Relaxed structures from a DFT study of interstitial H near the interface of Si3N4 on GaN(1-100)

They can include metastable forms and reference structures, such as a clean host or a free molecule. Learned potentials proposed many of the starting structures, and made any amorphous part.

A periodic cell (Ga160H37N300Si100, net moment 1 μB), relaxed in HSE06:
597
Lattice="12.7344 10.3688 0 -12.7344 10.3688 0 -0.7444 -0.0573 24.4299" pbc="T T T"
Ga 7.789 12.957 0.446
Ga -1.781 2.408 0.509
Ga -8.033 12.766 0.479
Ga -1.784 12.81 0.529
Ga 4.692 12.798 0.457
Ga -4.936 12.958 0.454
N 4.558 14.842 0.528
N -1.865 4.442 0.648
N 4.582 4.458 0.55
N -11.298 9.604 0.618
N 1.459 9.681 0.643
Ga 1.489 2.363 0.741
N -5.037 4.605 0.692
Ga 1.421 7.706 0.746
N -1.867 9.692 0.683
N 10.84 9.669 0.688
Ga 1.472 12.903 0.665
N -5.036 14.973 0.696
N 1.3 14.951 0.695
N -1.903 14.825 0.751
Ga -8.161 7.732 0.932
Ga -1.847 7.723 0.89
Ga 4.571 7.744 0.921
N -7.973 9.665 0.851
N 4.748 9.687 0.853
Ga 1.293 18.049 0.914
Ga -1.895 18.079 0.93
Ga -4.993 7.703 0.959
Ga 7.728 7.71 0.963
N -4.945 9.641 0.98
N 7.778 9.649 0.979
N 1.393 4.225 1.275
Ga -0.17 10.343 1.522
Ga 12.528 10.285 1.538
N -3.384 12.313 1.542
N 9.346 12.317 1.533
N -0.223 1.85 1.581
Ga 3.059 5.141 1.646
Ga 3.049 10.355 1.649
N -9.582 12.219 1.643
N -6.458 12.346 1.588
N -0.186 12.3 1.559
N 3.11 12.315 1.602
N 6.263 12.357 1.579
Ga 2.957 15.5 1.582
Ga -3.425 5.126 1.702
Ga -0.295 5.149 1.652
Ga 6.13 5.124 1.7
N -0.222 7.103 1.743
Ga -9.668 10.282 1.657
Ga -3.359 10.373 1.731
Ga 9.362 10.376 1.735
Ga -3.45 15.499 1.741
Ga -0.285 15.508 1.693
Ga 6.113 15.489 1.685
N -6.607 7.053 1.836
N -3.402 7.065 1.848
N 2.974 7.07 1.79
N 6.12 7.06 1.833
Ga -6.494 10.408 1.794
Ga 6.231 10.418 1.794
N -0.31 17.468 1.849
N 2.927 17.451 1.761
N -3.444 17.436 1.881
H 1.393 3.919 2.247
Ga -0.23 2.525 3.448
N -0.192 9.709 3.413
Ga -3.38 12.916 3.446
Ga -0.203 12.908 3.437
Ga 9.346 12.918 3.438
N 2.98 14.881 3.447
N -0.201 20.065 3.439
N -3.409 4.492 3.517
N -0.255 4.494 3.521
N 3.032 4.498 3.524
Ga -0.208 7.743 3.549
N -9.743 9.675 3.494
N -3.362 9.705 3.546
N 2.997 9.698 3.481
Ga -9.67 12.903 3.478
Ga -6.532 12.93 3.466
Ga 3.034 12.928 3.45
Ga 6.191 12.934 3.456
N -6.584 14.871 3.523
N -3.416 14.857 3.549
N -0.233 14.859 3.515
N 6.139 14.872 3.508
Ga -6.586 7.74 3.618
Ga -3.393 7.741 3.624
Ga 2.966 7.731 3.584
Ga 6.142 7.747 3.621
Ga 9.321 7.745 3.65
N -6.552 9.702 3.587
N 6.179 9.711 3.588
N 9.365 9.709 3.552
Ga -0.247 18.111 3.627
Ga 2.951 18.085 3.583
N -1.803 1.914 4.403
N 1.407 1.926 4.367
Ga -4.999 5.146 4.446
Ga 1.385 5.137 4.425
Ga -11.348 10.337 4.385
Ga -1.753 10.334 4.417
Ga 1.39 10.34 4.378
Ga 4.566 10.345 4.449
Ga 10.968 10.334 4.431
N -8.11 12.281 4.436
N -4.954 12.292 4.417
N -1.784 12.286 4.393
N 1.41 12.296 4.369
N 4.603 12.297 4.413
N 7.772 12.298 4.41
Ga 1.38 15.499 4.41
Ga 4.549 15.515 4.433
Ga -1.816 5.141 4.461
Ga 4.575 5.153 4.479
N -8.19 7.098 4.498
N -4.993 7.097 4.513
N -1.792 7.098 4.496
N 1.37 7.093 4.476
N 4.552 7.106 4.517
N 7.725 7.1 4.532
Ga -8.162 10.332 4.452
Ga -4.953 10.343 4.469
Ga 7.774 10.349 4.473
Ga -4.999 15.517 4.471
Ga -1.815 15.503 4.464
N -1.825 17.458 4.538
N 1.363 17.455 4.489
Ga 1.395 2.553 6.238
N -11.351 9.697 6.233
N 1.386 9.697 6.227
Ga 1.396 12.92 6.236
Ga -1.795 2.55 6.264
N -4.998 4.511 6.28
N -1.818 4.501 6.297
N 1.389 4.506 6.269
N 4.577 4.513 6.309
Ga -8.18 7.744 6.322
Ga -4.995 7.741 6.331
Ga -1.805 7.733 6.318
Ga 1.373 7.737 6.298
Ga 7.731 7.744 6.347
Ga 4.557 7.752 6.334
N -8.177 9.699 6.278
N -4.969 9.696 6.282
N -1.77 9.692 6.257
N 4.557 9.708 6.278
N 7.762 9.7 6.287
N 10.959 9.691 6.27
Ga -8.143 12.932 6.28
Ga -4.971 12.928 6.275
Ga -1.789 12.914 6.258
Ga 4.583 12.934 6.264
Ga 7.76 12.931 6.268
N -4.998 14.877 6.301
N -1.813 14.865 6.299
N 1.39 14.873 6.259
N 4.562 14.885 6.274
Ga -1.819 18.101 6.349
Ga 1.373 18.104 6.308
N -0.19 1.914 7.189
Ga -3.413 5.138 7.224
Ga -0.209 5.13 7.199
Ga 2.977 5.15 7.216
N -6.59 7.108 7.24
N -3.407 7.091 7.232
N -0.214 7.086 7.215
N 2.959 7.105 7.225
Ga -12.921 10.327 7.192
Ga -9.774 10.341 7.179
Ga -6.571 10.347 7.168
Ga -3.367 10.329 7.17
Ga -0.183 10.326 7.186
Ga 2.959 10.342 7.179
Ga 9.361 10.333 7.179
Ga 6.16 10.352 7.171
N -9.751 12.298 7.189
N -6.56 12.301 7.22
N -3.376 12.285 7.197
N -0.187 12.281 7.188
N 2.983 12.298 7.186
N 6.168 12.307 7.21
N 9.352 12.287 7.198
Ga -6.577 15.525 7.244
Ga -3.41 15.504 7.231
Ga -0.206 15.497 7.198
Ga 2.974 15.517 7.205
Ga 6.151 15.522 7.218
N -0.215 17.454 7.223
N 2.961 17.471 7.223
N 6.142 7.111 7.258
N -3.418 17.458 7.252
N -0.205 4.482 9.036
Ga -0.236 7.72 9.04
Ga -9.775 7.751 9.046
Ga 2.958 7.751 9.049
N -9.77 9.707 9.011
N -6.575 9.719 8.978
N -3.38 9.675 8.98
N -0.175 9.677 9.023
N 2.966 9.708 9.012
N 6.158 9.723 8.981
N 9.35 9.677 8.989
Ga -9.747 12.948 9.038
Ga -0.184 12.898 9.049
Ga 2.988 12.947 9.034
N -0.204 14.851 9.034
Ga -0.237 18.089 9.046
N -0.177 20.046 9.028
Ga -3.383 2.549 9.052
Ga -0.185 2.531 9.051
N -3.436 4.497 9.063
N 2.99 4.528 9.062
Ga -3.437 7.72 9.067
Ga -6.592 7.763 9.072
Ga 6.14 7.766 9.086
Ga -3.38 12.916 9.051
Ga -6.562 12.956 9.075
Ga 6.17 12.957 9.067
N -6.579 14.899 9.078
N -3.434 14.865 9.07
N 2.99 14.897 9.052
N 6.153 14.901 9.058
Ga -3.443 18.09 9.083
Ga -1.819 5.091 9.949
N -1.836 7.044 9.937
N 1.356 7.09 9.948
Ga -4.969 10.346 9.87
Ga -1.791 10.285 9.908
Ga 7.762 10.348 9.878
Ga 10.94 10.286 9.913
Ga -8.162 10.397 9.868
Ga 4.572 10.398 9.873
N -1.837 17.414 9.944
N 1.358 17.459 9.947
N -1.781 1.873 9.971
N 1.423 1.905 9.996
Ga 1.382 5.129 9.966
Ga -5.019 5.152 10.042
Ga 4.582 5.172 10.024
N -8.192 7.124 9.98
N -5.03 7.103 10.032
N 4.539 7.125 9.989
N 7.702 7.104 10.047
Ga -11.332 10.319 9.994
Ga 1.403 10.318 9.992
N -1.778 12.24 9.97
N -4.963 12.309 10
N 1.424 12.273 9.992
N 7.767 12.312 9.999
N -8.174 12.357 10.012
N 4.56 12.358 10.008
Ga -1.817 15.46 9.951
Ga 1.383 15.498 9.961
Ga 4.583 15.54 10.012
Ga -5.017 15.521 10.054
N -4.97 9.681 11.635
N 7.76 9.682 11.644
N -8.12 9.777 11.64
N 4.617 9.777 11.645
N -1.783 9.584 11.688
N 10.948 9.584 11.694
Ga -1.758 2.456 11.829
Ga 1.461 2.522 11.841
N -1.833 4.398 11.753
N 1.407 4.466 11.789
Ga -1.899 7.641 11.76
Ga 1.298 7.732 11.754
Ga -8.246 7.821 11.78
Ga 4.488 7.821 11.79
Ga -1.757 12.825 11.826
Ga 1.461 12.891 11.836
N -1.832 14.767 11.755
N 1.407 14.835 11.784
Ga -1.901 18.01 11.767
Ga 1.297 18.102 11.752
N -5.075 4.547 11.905
N 4.611 4.615 11.891
Ga -5.078 7.76 11.89
Ga 7.654 7.76 11.904
N -11.3 9.691 11.856
N 1.435 9.69 11.855
Ga -8.167 13.037 11.878
Ga -4.932 12.962 11.861
Ga 4.569 13.038 11.873
Ga 7.799 12.963 11.86
N -5.075 14.915 11.915
N 4.612 14.985 11.879
Ga -6.506 10.412 12.534
Ga 6.226 10.412 12.548
N -0.3 6.958 12.632
Ga -3.371 10.145 12.618
Ga 9.361 10.144 12.625
N -6.557 12.332 12.645
N 6.175 12.334 12.649
N -0.3 17.329 12.634
Ga -0.235 4.96 12.708
N 2.855 7.098 12.707
Ga -0.226 10.246 12.749
Ga -0.233 15.33 12.707
N 2.856 17.469 12.7
N -0.095 1.852 12.756
Ga -3.402 4.958 12.787
Ga 2.944 5.164 12.768
N -3.463 6.941 12.763
Ga -12.961 10.245 12.752
Ga -9.595 10.334 12.765
Ga 3.139 10.332 12.766
N -3.349 12.105 12.788
N 9.383 12.105 12.789
N -0.094 12.221 12.752
Ga -3.399 15.327 12.791
Ga 2.946 15.535 12.757
N -3.464 17.309 12.772
N -6.731 7.37 12.93
N 6.002 7.368 12.943
Ga -6.614 5.301 13.04
N -9.7 12.298 12.988
N 3.035 12.297 12.979
Ga 6.119 5.298 13.054
H -6.563 12.502 13.651
H 6.167 12.511 13.653
N -8.891 9.163 14.133
N 3.843 9.163 14.138
H -0.767 9.88 14.14
H -0.769 20.248 14.143
Si -10.064 7.981 14.224
Si 2.671 7.98 14.23
N -3.77 9.199 14.201
N 8.961 9.197 14.209
Si -0.298 7.419 14.298
Si -7.279 8.553 14.346
N -0.317 14.418 14.349
Si -0.3 17.79 14.3
N -3.437 3.884 14.371
N -0.315 4.047 14.352
N 3.165 4.351 14.422
Si -3.459 7.543 14.44
Si 5.454 8.552 14.359
N -6.364 9.97 14.358
N 6.37 9.967 14.374
N -3.439 14.252 14.372
N 3.167 14.719 14.408
Si -3.462 17.909 14.449
Si -3.155 2.194 14.508
Si -0.109 2.387 14.461
Si -3.153 12.563 14.507
Si -0.108 12.758 14.456
N 1.057 8.448 14.609
Si 2.907 13.038 14.646
N 1.057 18.818 14.61
Si -9.831 13.037 14.659
N -1.855 7.507 14.957
N -6.729 15.372 15.007
N 6.013 15.371 14.99
N -1.857 17.877 14.963
N -1.571 1.779 15.121
N -1.568 12.149 15.119
Si -4.86 10.046 15.172
Si 7.876 10.041 15.186
N 1.393 2.153 15.402
N 0.285 6.292 15.427
N 1.396 12.524 15.391
N 0.282 16.662 15.426
H -1.565 0.859 15.541
Si 4.462 4.432 15.542
N -4.318 6.323 15.487
H -1.561 11.23 15.543
Si 4.469 14.799 15.523
N -4.325 16.691 15.498
N -4.154 11.601 15.619
N 8.58 11.6 15.622
N 2.872 7.16 15.699
N -7.165 7.581 15.748
N 2.872 17.522 15.687
Si -0.37 4.83 15.849
N 5.567 7.582 15.766
N -8.486 13.035 15.83
N 4.261 13.031 15.805
Si -0.374 15.199 15.848
Si -3.561 4.686 15.854
H -1.798 7.28 15.942
Si -3.568 15.053 15.855
H -1.796 17.648 15.947
Si -5.982 6.311 16.029
Si 6.746 6.31 16.047
Si 1.269 7.457 16.095
Si 1.272 17.822 16.093
N -1.966 4.859 16.514
N 7.692 9.047 16.548
N -5.053 9.052 16.528
H -5.427 13.9 16.468
H 7.315 13.9 16.466
N -1.97 15.228 16.51
Si -8.544 7.126 16.689
Si 4.187 7.127 16.707
H -6.026 8.798 16.66
H 6.718 8.794 16.679
N -4.489 3.562 16.879
N -10.519 10.485 16.901
N 2.211 10.489 16.9
N -4.495 13.93 16.879
N 4.247 5.384 17.002
N 4.253 15.751 16.981
Si 1.605 1.758 17.146
H 1.568 4.871 17.12
Si 1.603 12.135 17.134
H 1.561 15.246 17.12
N 0.631 4.501 17.233
N 0.624 14.876 17.232
Si -4.098 12.255 17.287
Si 8.638 12.253 17.287
Si -8.334 12.624 17.493
Si 4.401 12.621 17.469
N 0.777 8.037 17.565
H -2.847 9.786 17.586
H 9.895 9.79 17.597
N 0.792 18.397 17.57
N -6.138 6.264 17.888
N 6.583 6.27 17.917
Si -4.228 9.478 17.934
Si -11.707 9.727 17.86
Si 1.019 9.736 17.858
N -0.711 9.96 17.932
N -0.702 20.313 17.936
Si 8.518 9.477 17.955
N -7.968 10.985 18.04
N 4.762 10.984 18.03
Si -1.878 5.344 18.126
N -8.905 8.113 18.073
N 3.828 8.11 18.092
Si -9.317 9.858 18.105
Si 3.412 9.856 18.103
N 2.827 12.904 18.135
Si -1.883 15.713 18.12
N -9.912 12.887 18.168
N -7.128 13.675 18.242
N 5.601 13.669 18.231
Si 5.358 15.469 18.244
N 0.22 1.992 18.275
N -2.65 2.111 18.27
Si 5.344 5.103 18.275
N -1.84 7.041 18.302
N -5.018 11.043 18.29
N 7.72 11.047 18.296
N 0.222 12.374 18.263
N -2.653 12.487 18.273
N -1.835 17.406 18.311
Si -0.67 8.228 18.463
Si -0.657 18.582 18.469
Si -1.257 1.038 18.7
Si 0.355 3.694 18.715
Si -1.25 11.428 18.7
Si 0.351 14.073 18.719
H 2.297 6.226 18.901
N -4.307 8.084 18.934
H 2.325 16.572 18.861
N -3.409 5.136 18.969
N 8.453 8.084 18.968
Si -6.54 10.654 19.027
Si 6.192 10.661 19.019
N -3.413 15.505 18.966
N -1.176 4.206 19.231
N -10.657 9.874 19.243
N 2.073 9.863 19.238
N -1.178 14.588 19.235
Si -5.904 7.519 19.27
Si 6.85 7.526 19.276
Si -2.795 3.516 19.398
Si -3.226 6.855 19.359
Si 3.4 7.024 19.437
N -6.718 9.015 19.404
N 6.033 9.023 19.396
Si -2.791 13.891 19.403
Si -3.209 17.21 19.388
Si 3.41 17.385 19.406
N 4.718 5.849 19.738
N 4.758 16.243 19.697
Si 2.737 2.89 19.889
N 1.536 4.164 19.924
H -5.256 4.359 19.881
Si -6.937 13.149 19.906
Si 5.763 13.151 19.898
Si 2.735 13.274 19.853
N 1.547 14.556 19.907
H -5.235 14.743 19.91
N -0.159 8.4 20.066
H -7.412 8.946 20.144
H 5.334 8.947 20.128
N -0.146 18.744 20.075
N 11.01 10.802 20.344
N -1.69 10.85 20.358
Si -11.256 8.95 20.523
Si 1.472 8.943 20.519
N -6.713 11.553 20.511
N 5.995 11.559 20.503
N -8.425 13.625 20.496
N 4.287 13.661 20.494
N -5.781 14.214 20.592
N 6.925 14.221 20.573
H -0.658 3.214 20.826
N -9.92 7.851 20.806
N 2.833 7.873 20.835
N -3.32 2.814 20.916
N -3.295 13.205 20.928
H -0.684 13.738 20.942
N -2.84 6.921 20.98
N -5.877 7.24 21
N 6.86 7.238 21
N 2.09 12.199 20.99
N -2.771 17.246 21.007
Si 4.722 4.785 21.132
N -10.617 12.279 21.127
Si 4.764 15.191 21.101
H -2.235 6.129 21.228
Si -0.868 9.529 21.159
H -2.064 16.538 21.216
Si -0.875 19.87 21.163
H -5.643 6.299 21.281
H 6.848 6.275 21.291
H 2.737 11.518 21.359
Si -2.159 1.675 21.539
N -0.675 2.491 21.537
Si 1.704 4.983 21.459
Si 1.729 15.374 21.45
H -9.905 11.742 21.609
Si -2.122 12.092 21.554
N -0.652 12.93 21.553
N -12.058 9.791 21.81
N 0.683 9.783 21.821
N 3.281 5.101 21.932
Si -4.719 13.605 21.877
Si 7.986 13.601 21.856
N 3.331 15.626 21.858
H -1.398 3.943 22.129
Si 0.942 12.717 22.142
Si 0.885 2.39 22.211
N 1.05 6.484 22.156
Si -6.851 11.383 22.298
Si 5.878 11.388 22.294
Si -2.982 7.853 22.36
Si -5.811 8.274 22.441
Si 6.924 8.271 22.441
N 1.142 16.776 22.351
Si -2.969 18.183 22.383
N -1.538 4.893 22.475
Si 2.521 7.522 22.526
N -1.781 9.073 22.506
H -1.168 14.286 22.471
Si 2.614 17.816 22.491
N -1.769 19.411 22.525
N 8.504 9.023 22.641
N 1.004 4.038 22.719
N -4.24 9.048 22.664
N -7.001 9.593 22.666
N 5.739 9.602 22.673
N 1.21 14.311 22.651
N -7.189 15.246 22.686
N 5.542 15.214 22.683
N -4.361 4.614 22.825
N -5.625 12.478 22.91
N 7.11 12.474 22.899
N -4.299 14.971 22.86
N -1.288 15.226 22.868
Si 0.001 5.404 23.013
N -10.051 9.187 23.101
N 2.685 9.236 23.102
N -2.602 11.7 23.193
N 10.121 11.667 23.185
N -8.312 11.621 23.307
N 4.433 11.641 23.308
Si 4.032 5.287 23.449
Si -2.905 10.031 23.385
Si 9.825 9.999 23.384
Si -11.518 10.083 23.377
Si 1.21 10.116 23.395
Si 0.325 15.579 23.427
Si 4.043 15.662 23.425
Si -2.86 5.161 23.49
Si -5.788 5.334 23.515
Si -8.551 9.915 23.53
Si 4.188 9.943 23.535
Si -5.757 15.705 23.519
N 1.019 1.399 23.573
N -5.851 7.031 23.641
N 6.87 7.034 23.646
N 1.012 11.791 23.552
Si -2.792 15.522 23.581
N -2.82 6.821 23.69
N -9.01 6.923 23.682
N 3.641 6.909 23.67
N -2.866 17.183 23.734
H 0.006 17.183 24.088
H -0.182 5.935 24.352
H -5.748 9.839 24.426
H 6.972 9.848 24.425
